Task: estimate the SevenNet-0 (machine-learned potential) result for trigonal In2AuNi2 in No. 156 (at 16 GPa).
Answer: average volume per atom 16 Å³/atom